PBEsol ΔSCF on r2SCAN+rVV10 geometries run on (-111) face of monoclinic-phase HfO2 hydroxylated to 2.3 terminal and 2.3 bridging OH nm⁻² with 2.3 coadsorbed H2O nm⁻², O atom (bonded to C, and to Hf of the surface) of intact adsorbed HCOOH, areal coverage of 0.76 per square nanometer (remark: not checked against measurements; at best metastable, as a reacted form is lower) finished: core-level O 1s binding-energy shift (relative to O bonded to C in gaseous HCOOH) = -1.57 eV
LAK ΔSCF on r2SCAN geometries run on a-In–Ga–Zn–O with cation ratio In:Ga:Zn = 2:3:1, O atom (neighbours Ga at 1.94 Å (which has 5 O), In at 2.07 Å (6 O), In at 2.16 Å (6 O); 3.02 Å from the defect) at interstitial H (charge -1; as H on metal; nearest metals In at 1.8 Å, Ga at 1.9 Å, In at 2.5 Å, Zn at 2.6 Å and In at 3.2 Å) (remark: not checked against measurements; a learned potential made the glass; usually not the lowest form at this charge; without the cell's charged background, about 0.2 eV higher per unit of positive charge) finished: core-level O 1s binding-energy shift (relative to its element's mean in the defect-free film) = -0.75 eV
HSE06 ΔSCF on r2SCAN geometries run on a-InZnO (In:Zn = 5:1), O atom (neighbours In at 2.07 Å (which has 5 O), In at 2.15 Å (6 O), In at 2.18 Å (6 O); 2.62 Å from the defect) at an O vacancy holding one H (charge -1; as H on metal; the missing O was bonded to 4 In; nearest metals In at 1.7 Å, In at 2.4 Å, In at 2.4 Å, In at 2.8 Å and Zn at 3.4 Å) (remark: not checked against measurements; a learned potential made the glass; metals trap two of the electrons, and in HSE06 such forms are almost never as stable as charge +1; without the cell's charged background, about 0.2 eV higher per unit of positive charge) finished: core-level O 1s binding-energy shift (relative to its element's mean in the defect-free film) = -0.54 eV
HSE06 ΔSCF run on amorphous HfO2 on amorphous Al2O3, O atom (bonded to 3 Al at 1.77 to 1.81 Å; 2.0 Å from the defect's centre; 3.0 Å into the amorphous Al2O3 from the interface) at an O vacancy (charge +2; 4.2 Å into the amorphous Al2O3 from the interface) in a stack (remark: atoms' shifts narrowly missed their lab check; one small model of the interface; includes a wider rearrangement of the stack) finished: core-level O 1s binding-energy shift (relative to the mean line inside the amorphous Al2O3 without the defect) = 1.60 eV
HSE06 ΔSCF on r2SCAN+rVV10 geometries run on bare β-Ga2O3 (010) surface, O atom (in ClMoO2; bonded to Mo, and to Ga of the surface) of reacted MoO2Cl2 (split into ClMoO2 (on Ga and O) and Cl (on Ga)), areal coverage of 0.73 per square nanometer (remark: not checked against measurements; the surface is metastable, as it has a lower form; other products may be lower) finished: core-level O 1s binding-energy shift (relative to O bonded to Mo in gaseous MoO2Cl2) = -1.41 eV
LAK ΔSCF on r2SCAN geometries run on a-In–Ga–Zn–O with cation ratio In:Ga:Zn = 5:1:6, O atom (neighbours Ga at 1.86 Å (which has 4 O), Zn at 2.01 Å (4 O), Zn at 2.04 Å (4 O), In at 2.23 Å (4 O); 3.32 Å from the defect) at an O vacancy with one H 3.3 Å away (charge -1; as H on metal; the missing O was bonded to 2 In and 2 Zn; the metals nearest to the vacant site are In at 1.6 Å, Zn at 1.8 Å, Zn at 2.0 Å, Zn at 2.3 Å and Zn at 3.6 Å) (remark: not checked against measurements; a learned potential made the glass; it may ionize in a larger cell; metals trap two of the electrons, and in HSE06 such forms are almost never as stable as charge +1; without the cell's charged background, about 0.2 eV higher per unit of positive charge) finished: core-level O 1s binding-energy shift (relative to its element's mean in the defect-free film) = 0.28 eV
PBEsol ΔSCF on r2SCAN geometries run on zircon (ZrSiO4), Vac_O-Al_Si, charge +1, atom: O with 1 Al at 1.72 Å and 2 Zr at 2.04 to 2.28 Å, 1.7 Å from the defect (remark: such values missed their lab check) finished: core-level O 1s binding-energy shift (relative to the perfect crystal) = -0.79 eV
r2SCAN ΔSCF run on amorphous In-Ga oxide (In:Ga = 1:2), O atom (neighbours Ga at 1.79 Å (which has 4 O), Ga at 1.97 Å (5 O), In at 2.11 Å (6 O)), defect-free, quenched sample 7 (remark: not checked against measurements; a learned potential made the glass) finished: core-level O 1s binding-energy shift (relative to its element's mean in the defect-free film) = -0.67 eV
HSE06 ΔSCF on r2SCAN geometries run on a-GaZnO (Ga:Zn = 2:1), O atom (neighbours Ga at 1.83 Å (which has 4 O), Ga at 1.88 Å (4 O), Ga at 1.94 Å (3 O); 3.88 Å from the defect) at an O vacancy holding one H (charge -1; as H on metal; the missing O was bonded to 2 Ga and 2 Zn; nearest metals Ga at 1.6 Å, Ga at 2.1 Å, Zn at 2.4 Å, Zn at 3.3 Å and Zn at 3.4 Å) (remark: not checked against measurements; a learned potential made the glass; metals trap two of the electrons; includes a lasting rearrangement of the glass; without the cell's charged background, about 0.2 eV higher per unit of positive charge) finished: core-level O 1s binding-energy shift (relative to its element's mean in the defect-free film) = -0.15 eV
HSE06 ΔSCF on r2SCAN geometries run on amorphous Ga-Zn oxide (Ga:Zn = 5:1), O atom (of a hydroxyl; neighbours Ga at 1.87 Å (which has 4 O), Zn at 2.01 Å (4 O), Zn at 2.19 Å (5 O); H at 1.027 Å; 1.03 Å from the defect) at interstitial H (charge -1; as a hydroxyl; nearest metals Ga at 2.4 Å, Zn at 2.5 Å, Zn at 2.5 Å, Ga at 2.6 Å and Ga at 2.7 Å) (remark: a learned potential made the glass; metals trap two of the electrons; includes a lasting rearrangement of the glass; without the cell's charged background, about 0.2 eV higher per unit of positive charge) finished: core-level O 1s binding-energy shift (relative to its element's mean in the defect-free film) = 1.02 eV
HSE06 ΔSCF on r2SCAN+rVV10 geometries run on AlN(0001) with three OH and one H2O per four outermost Al atoms, one on each, O atom (in C2H3O2; bonded to C; accepting 2 H bonds from O) of reacted acetic acid (split into C2H3O2 (on Al) and H (on O)), areal coverage of 1.00 per square nanometer (remark: not checked against measurements; the slab has an unscreened polarization field; the surface is metastable, as it has a lower form; other products may be lower) finished: core-level O 1s binding-energy shift (relative to O bonded to C in gaseous AcOH) = -1.20 eV
PBEsol ΔSCF on r2SCAN+rVV10 geometries run on α-cristobalite SiO2(101) surface with 4.9 NH2 groups per nm², O atom (bonded to N and Si of the surface) of reacted atomic O (turned into H2NO (with NH2 from the slab, on Si)), areal coverage of 0.61 per square nanometer (remark: not checked against measurements; one of several forms of this termination; the surface is metastable, as it has a lower form; other products may be lower) finished: core-level O 1s binding-energy shift (relative to O bonded to 2 H in gaseous H2O) = -2.67 eV
HSE06 ΔSCF run on interface model of orthorhombic Hf0.5Zr0.5O2(100) on a-SiO2, O atom (bonded to 1 Zr at 1.93 Å and 1 Hf at 1.94 Å with an angle of 126°; 2.5 Å from the defect's centre; 0.5 Å into the orthorhombic Hf0.5Zr0.5O2 from the interface) at an O vacancy (charge 0; 3.0 Å into the orthorhombic Hf0.5Zr0.5O2 from the interface) in a stack (remark: atoms' shifts narrowly missed their lab check; one small model of the interface; the alloy is an ordered stand-in) finished: core-level O 1s binding-energy shift (relative to the same atom without the defect) = -0.08 eV
LAK ΔSCF on r2SCAN geometries run on a-GaZnO (Ga:Zn = 1:5), O atom (neighbours Zn at 1.93 Å (which has 4 O), Zn at 1.93 Å (4 O), Zn at 1.93 Å (4 O); 3.76 Å from the defect) at an O vacancy holding one H (charge +1; as H on metal; the missing O was bonded to 1 Ga and 2 Zn; nearest metals Ga at 1.7 Å, Zn at 1.9 Å, Zn at 2.1 Å, Ga at 3.2 Å and Zn at 3.2 Å) (remark: not checked against measurements; a learned potential made the glass; without the cell's charged background, about 0.2 eV higher per unit of positive charge) finished: core-level O 1s binding-energy shift (relative to its element's mean in the defect-free film) = -0.59 eV
PBEsol ΔSCF on HSE06 geometries run on Hf0.5Zr0.5O2/SiO2 on a (001)-oriented silicon substrate, O atom (bonded to 2 Si at 1.63 Å with an angle of 167°; 4.5 Å from the defect's centre; 0.1 Å into the Si from the Si/SiO2 interface at the channel's lower face) at an O vacancy (charge 0; 1.7 Å into the amorphous SiO2 from the SiO2/Hf0.5Zr0.5O2 interface nearest the channel's lower face) in a stack (remark: atoms' shifts narrowly missed their lab check; one small model of the interface) finished: core-level O 1s binding-energy shift (relative to the same atom without the defect) = -0.03 eV, initial-state part of the O 1s shift (relative to the same atom without the defect) = -0.02 eV, final-state (screening) part of the O 1s shift (relative to the same atom without the defect) = -0.01 eV
HSE06 ΔSCF on r2SCAN geometries run on a-InGaO (In:Ga = 1:1), O atom (neighbours Ga at 1.89 Å (which has 4 O), Ga at 1.93 Å (4 O), Ga at 1.97 Å (5 O); 2.45 Å from the defect) at an O vacancy holding two H (charge 0; as two H on metals; the missing O was bonded to 3 Ga; nearest metals Ga at 1.6 Å, Ga at 2.1 Å, Ga at 2.4 Å, In at 3.3 Å and Ga at 3.4 Å) (remark: not checked against measurements; a learned potential made the glass; includes a lasting rearrangement of the glass) finished: core-level O 1s binding-energy shift (relative to its element's mean in the defect-free film) = 1.03 eV
PBEsol ΔSCF on r2SCAN+rVV10 geometries run on (2×1)-reconstructed Si(100) surface with each dimer atom capped by one Cl, O atom (in CH2O; bonded to C, and to Si of the surface) of reacted HCHO (inserted into a surface Si-Si bond), areal coverage of 0.85 per square nanometer (remark: not checked against measurements; other products may be lower) finished: core-level O 1s binding-energy shift (relative to O bonded to C in gaseous HCHO) = -2.22 eV
r2SCAN ΔSCF on r2SCAN+rVV10 geometries run on clean Cu(111), O atom (in C3NiO3; bonded to C; one of 3 alike) of the adsorbed product of the step Ni(CO)4 → Ni(CO)3* + CO*, areal coverage of 1.14 per square nanometer (remark: not checked against measurements; the product may have lower forms) finished: core-level O 1s binding-energy shift (relative to O bonded to C in gaseous Ni(CO)4, after adding the adsorbate-free surface's work function) = -3.00 eV, initial-state part of the O 1s shift (relative to O bonded to C in gaseous Ni(CO)4, after adding the adsorbate-free surface's work function) = -0.29 eV, final-state (screening) part of the O 1s shift (relative to O bonded to C in gaseous Ni(CO)4, after adding the adsorbate-free surface's work function) = -2.71 eV
r2SCAN ΔSCF on r2SCAN+rVV10 geometries run on Si-terminated bare CoSi2(111) surface (outermost trilayer Si-Co-Si), O atom (bonded to C; one of 7 alike) of intact adsorbed Co2(CO)8, areal coverage of 0.91 per square nanometer (remark: not checked against measurements; at best metastable, as a reacted form is lower; a charge-transfer final state, so the main line may lie higher) finished: core-level O 1s binding-energy shift (relative to O bonded to C in gaseous Co2(CO)8, a mean over 6 such atoms, after adding the adsorbate-free surface's work function) = -1.64 eV, final-state (screening) part of the O 1s shift (relative to O bonded to C in gaseous Co2(CO)8, a mean over 6 such atoms, after adding the adsorbate-free surface's work function) = -1.97 eV
HSE06 ΔSCF run on all-amorphous HfO2-on-In3GaZn2O8 stack, O atom (bonded to 3 Hf at 2.13 to 2.23 Å; 2.4 Å from the defect's centre; 2.5 Å into the amorphous HfO2 from the interface) at an O vacancy (charge 0; 0.4 Å into the amorphous HfO2 from the interface) in a stack (remark: atoms' shifts narrowly missed their lab check; one small model of the interface) finished: core-level O 1s binding-energy shift (relative to the mean line inside the amorphous HfO2 without the defect) = -0.09 eV
HSE06 ΔSCF on r2SCAN geometries run on a-In–Ga–Zn–O with cation ratio In:Ga:Zn = 2:1:3, O atom (neighbours Zn at 1.89 Å (which has 4 O), Zn at 1.96 Å (5 O), Zn at 2.09 Å (5 O), In at 2.12 Å (4 O); 2.89 Å from the defect) at interstitial H (charge -1; as H on metal; nearest metals In at 1.8 Å, Zn at 2.4 Å, Zn at 2.5 Å, In at 2.8 Å and Zn at 3.0 Å) (remark: not checked against measurements; a learned potential made the glass; usually not the lowest form at this charge; without the cell's charged background, about 0.2 eV higher per unit of positive charge) finished: core-level O 1s binding-energy shift (relative to its element's mean in the defect-free film) = 0.03 eV
PBEsol ΔSCF on r2SCAN geometries run on alpha-SnO (P4/nmm), K_Sn defect, charge -1, atom: O with 3 Sn at 2.13 to 2.15 Å and 1 K at 2.61 Å, 2.6 Å from the defect (remark: such values missed their lab check) finished: core-level O 1s binding-energy shift (relative to the perfect crystal) = -0.52 eV
PBEsol ΔSCF on r2SCAN geometries run on monoclinic ZrO2, Se_O defect, charge +2, on the O site with 3 Zr at 2.05 to 2.16 Å, atom: O with 1 Se at 1.92 Å and 3 Zr at 2.21 to 2.24 Å, 1.9 Å from the defect (remark: such values missed their lab check) finished: core-level O 1s binding-energy shift (relative to the same site in the perfect crystal) = 1.33 eV, core-level O 1s binding-energy shift (relative to the mean over O's sites in the perfect crystal) = 1.11 eV
PBEsol ΔSCF on HSE06 geometries run on HfO2/SiO2 on a (110)-oriented silicon substrate, O atom (bonded to 2 Si at 1.67 to 1.71 Å with an angle of 121°; 2.6 Å from the defect's centre; 0.9 Å into the amorphous SiO2 from the Si/SiO2 interface at the channel's upper face) at an O vacancy (charge 0; 2.2 Å into the amorphous SiO2 from the SiO2/HfO2 interface nearest the channel's upper face) in a stack (remark: atoms' shifts narrowly missed their lab check; one small model of the interface) finished: core-level O 1s binding-energy shift (relative to the same atom without the defect) = -0.60 eV, initial-state part of the O 1s shift (relative to the same atom without the defect) = -0.36 eV, final-state (screening) part of the O 1s shift (relative to the same atom without the defect) = -0.24 eV
LAK ΔSCF on r2SCAN geometries run on amorphous In-Zn oxide (In:Zn = 1:3), O atom (of those within 4 Å) whose 1s level changes most at an O vacancy holding two H (charge 0) (remark: not checked against measurements; a learned potential made the glass; some sites include a lasting rearrangement of the glass) finished: core-level O 1s binding-energy shift (relative to its element's mean in the defect-free film, mean over 7 sites) = -0.35 eV, core-level O 1s binding-energy shift (relative to its element's mean in the defect-free film, lowest of 7 sites) = -1.00 eV, core-level O 1s binding-energy shift (relative to its element's mean in the defect-free film, highest of 7 sites) = 0.07 eV, scatter (1σ) of the core-level O 1s binding-energy shift (over 7 sites) = 0.36 eV
LAK ΔSCF on r2SCAN geometries run on a-In–Ga–Zn–O with cation ratio In:Ga:Zn = 3:2:1, O atom (of a hydroxyl; neighbours Ga at 1.97 Å (which has 5 O), In at 2.22 Å (6 O), In at 2.36 Å (6 O); H at 1.007 Å; 1.01 Å from the defect) at interstitial H (charge -1; as a hydroxyl; nearest metals Ga at 2.4 Å, In at 2.7 Å, Ga at 2.8 Å, Ga at 3.0 Å and Ga at 3.0 Å) (remark: a learned potential made the glass; metals trap two of the electrons, and in HSE06 such forms are almost never as stable as charge +1; without the cell's charged background, about 0.2 eV higher per unit of positive charge) finished: core-level O 1s binding-energy shift (relative to its element's mean in the defect-free film) = 1.13 eV
PBEsol ΔSCF on r2SCAN+rVV10 geometries run on hydroxylated h-La2O3(0001) with 10.0 OH nm⁻², surface O atom (bonded to H and 2 La, and to Al of the adsorbate; 0.2 Å above the adsorbate-free surface's top heavy atom) beside the adsorbed product of the step O-H* + AlMe3 → O-AlMe2* + CH4, areal coverage of 0.83 per square nanometer (remark: its lab check passed, but had no case like this; one of several forms of this termination; the surface is metastable, as it has a lower form; the substrate's O line converged slowly; the product may have lower forms; a little less sure, as it converged slowly) finished: core-level O 1s binding-energy shift (relative to the substrate's own line) = 3.08 eV
HSE06 ΔSCF on r2SCAN geometries run on a-GaZnO (Ga:Zn = 1:2), O atom (of those within 4 Å) whose 1s level changes most at an O vacancy holding two H (charge 0) (remark: not checked against measurements; a learned potential made the glass; some sites include a lasting rearrangement of the glass) finished: core-level O 1s binding-energy shift (relative to its element's mean in the defect-free film, mean over 7 sites) = -0.21 eV, core-level O 1s binding-energy shift (relative to its element's mean in the defect-free film, lowest of 7 sites) = -1.24 eV, core-level O 1s binding-energy shift (relative to its element's mean in the defect-free film, highest of 7 sites) = 0.25 eV, scatter (1σ) of the core-level O 1s binding-energy shift (over 7 sites) = 0.52 eV
PBEsol ΔSCF on HSE06 geometries run on nitrided SiO2 on Si0.75Ge0.25(110) strained to the Si lattice constant, O atom (bonded to 2 Si at 1.61 to 1.66 Å with an angle of 145°; 3.4 Å from the defect's centre; 0.5 Å into the amorphous SiO2 from the interface) at a Si dangling bond (backed by two Si and one Ge) (charge 0; spin moment 1 μB; 1.0 Å into the Si0.75Ge0.25 from the interface) in a stack (remark: atoms' shifts narrowly missed their lab check; one small model of the interface; the mean of any spin-split line) finished: core-level O 1s binding-energy shift (relative to the mean line inside the amorphous SiO2 without the defect) = -0.75 eV
PBEsol ΔSCF on HSE06+D3(BJ) geometries run on a-HfO2/1L-MoS2 heterostructure, O atom (bonded to 3 Hf at 1.97 to 2.23 Å; 3.8 Å from the defect's centre; 4.2 Å into the amorphous HfO2 from the interface) at an O vacancy with added F (charge +1; 1.0 Å into the amorphous HfO2 from the interface) in a stack (remark: atoms' shifts narrowly missed their lab check; one small model of the interface) finished: core-level O 1s binding-energy shift (relative to the mean line inside the amorphous HfO2 without the defect) = 0.35 eV, initial-state part of the O 1s shift (relative to the mean line inside the amorphous HfO2 without the defect) = 0.34 eV, final-state (screening) part of the O 1s shift (relative to the mean line inside the amorphous HfO2 without the defect) = 0.01 eV
HSE06 ΔSCF on r2SCAN geometries run on a-InGaO (In:Ga = 3:1), O atom (neighbours In at 2.14 Å (which has 5 O), In at 2.21 Å (5 O), In at 2.27 Å (5 O), In at 2.31 Å (6 O)), undefected host, quenched structure no. 6 (remark: not checked against measurements; a learned potential made the glass) finished: core-level O 1s binding-energy shift (relative to its element's mean in the defect-free film) = -0.12 eV
PBEsol ΔSCF on HSE06 geometries run on all-amorphous HfO2-on-InGa3Zn2O8 stack, O atom (bonded to 1 H at 0.96 Å, 1 Ga at 1.86 Å and 1 Zn at 2.02 Å; bonded to the added H; 0.4 Å into the amorphous InGa3Zn2O8 from the interface) at Si on Ga's site with added H (charge +2; 1.8 Å into the amorphous InGa3Zn2O8 from the interface) in a stack (remark: atoms' shifts narrowly missed their lab check; one small model of the interface; includes a wider rearrangement of the stack) finished: core-level O 1s binding-energy shift (relative to the mean line inside the amorphous InGa3Zn2O8 without the defect) = 1.67 eV, initial-state part of the O 1s shift (relative to the mean line inside the amorphous InGa3Zn2O8 without the defect) = 0.90 eV, final-state (screening) part of the O 1s shift (relative to the mean line inside the amorphous InGa3Zn2O8 without the defect) = 0.77 eV